Computed values

TlGaSSe, 2D slab
functional: PBE
remark: doubtful
E_vac − E_CBM: 4.85 eV